Compound & Space group & System & observed & Functional & Result \\
\hline
W4CrCo6Si & R-3m, #166 & - & - & r2SCAN & density 13.60 g/cm^3; energy relative to competing phases 87 meV/atom; cohesive energy per atom 5.72 eV atom⁻¹; density of states at the Fermi level 0.64 per eV per atom \\
Mg2(CH2O2N)(BO3) & Ama2, #40 & - & - & r2SCAN & density 1.75 g/cm^3; energy relative to competing phases 59 meV/atom; cohesive energy per atom 5.31 eV atom⁻¹ \\
CoNi3Be4 & R3, #146 & - & - & r2SCAN & density 6.24 g/cm^3; energy relative to competing phases 227 meV/atom; cohesive energy per atom 4.44 eV atom⁻¹; density of states at the Fermi level 0.43 per eV per atom \\
FeRuP3 & C2221, #20 & - & - & r2SCAN+rVV10 & density 5.79 g/cm^3; cohesive energy per atom 4.79 eV atom⁻¹ \\
In2Ga11N8 & R3m, #160 & NM calculation & - & r2SCAN & density 6.24 g/cm^3; cohesive energy per atom 3.98 eV atom⁻¹; density of states at the Fermi level 0.07 per eV per atom \\
CdC2Br2 & R-3m, #166 & - & - & r2SCAN+D4 & density 4.39 g/cm^3; energy relative to competing phases 27 meV/atom; density of states at the Fermi level 0.01 per eV per atom \\
TiNb4Te8 & P63/mmc, #194 & - & - & r2SCAN & density 7.04 g/cm^3; energy relative to competing phases -5 meV/atom; cohesive energy per atom 4.36 eV atom⁻¹; density of states at the Fermi level 0.44 per eV per atom \\
Sr2CuNiCoFeN4 & P4mm, #99 & - & - & r2SCAN & density 5.62 g/cm^3; energy relative to competing phases 68 meV/atom; cohesive energy per atom 4.44 eV atom⁻¹; density of states at the Fermi level 0.32 per eV per atom \\
Ga3AlO6 & C2/c, #15 & - & - & r2SCAN & density 5.44 g/cm^3; cohesive energy per atom 5.30 eV atom⁻¹ \\
Ca2SBr2 & R-3m, #166 & - & - & r2SCAN & density 3.09 g/cm^3; energy relative to competing phases 10 meV/atom; cohesive energy per atom 4.32 eV atom⁻¹ \\
BaGeO2 & P-1 & - & - & r2SCAN & density 5.46 g/cm^3; energy relative to competing phases 87 meV/atom; cohesive energy per atom 5.19 eV atom⁻¹; density of states at the Fermi level 0.03 per eV per atom \\
KGaO2 & I-42d & - & KGaO2 (Pbca): density 3.78 g/cm³ & r2SCAN & density 3.88 g/cm^3; energy relative to competing phases -125 meV/atom; cohesive energy per atom 4.36 eV atom⁻¹ \\
TbMgPb & I4/mmm, #139 & - & - & r2SCAN & density 8.20 g/cm^3; energy relative to competing phases -88 meV/atom; density of states at the Fermi level 0.32 per eV per atom \\
Hf3P2S3 & P21/m, #11 & - & - & r2SCAN+rVV10 & density 6.84 g/cm^3; energy relative to competing phases 148 meV/atom; cohesive energy per atom 5.99 eV atom⁻¹; density of states at the Fermi level 0.06 per eV per atom \\
Ti2Ni3Bi3 & P-31m, #162 & - & - & r2SCAN+rVV10 & density 9.68 g/cm^3; cohesive energy per atom 4.23 eV atom⁻¹; density of states at the Fermi level 0.663 per eV per atom \\
Mg3(BO3)2 & R-3c, #167 & - & Mg3(BO3)2 (kotoite, Pnnm): density 3.1 g/cm³ & r2SCAN & density 3.12 g/cm^3; energy relative to competing phases 172 meV/atom; cohesive energy per atom 5.85 eV atom⁻¹ \\
HfTa2Sn3 & Fmmm, #69 & - & - & r2SCAN & density 11.69 g/cm^3; energy relative to competing phases 58 meV/atom; cohesive energy per atom 5.45 eV atom⁻¹; density of states at the Fermi level 0.39 per eV per atom \\
MnSc2HfSe6 & Fdd2 & - & - & r2SCAN+rVV10 & density 5.60 g/cm^3; cohesive energy per atom 5.09 eV atom⁻¹ \\
Li2BiIO5 & P1, #1 & - & - & r2SCAN & density 5.99 g/cm^3; energy relative to competing phases 66 meV/atom; cohesive energy per atom 3.59 eV atom⁻¹ \\
LaMnFeCrN4 & P1, #1 & - & - & r2SCAN & density 5.87 g/cm^3; energy relative to competing phases 80 meV/atom; cohesive energy per atom 5.10 eV atom⁻¹; density of states at the Fermi level 0.11 per eV per atom \\
MgVCrCuZnSn & P4/mmm, #123 & - & - & r2SCAN & density 6.49 g/cm^3; energy relative to competing phases 170 meV/atom; cohesive energy per atom 3.07 eV atom⁻¹; density of states at the Fermi level 0.44 per eV per atom \\
Ti3SiC & Pnma, #62 & NM calculation & - & r2SCAN & density 4.54 g/cm^3; cohesive energy per atom 6.14 eV atom⁻¹; density of states at the Fermi level 0.54 per eV per atom \\
Bi2SbSe3 & P-3m1, #164 & - & - & r2SCAN+D4 & density 7.20 g/cm^3; energy relative to competing phases 5 meV/atom; density of states at the Fermi level 0.04 per eV per atom \\
Hf2PNS & P3m1 & - & - & r2SCAN+rVV10 & density 8.66 g/cm^3; energy relative to competing phases 45 meV/atom; cohesive energy per atom 6.67 eV atom⁻¹; density of states at the Fermi level 0.12 per eV per atom \\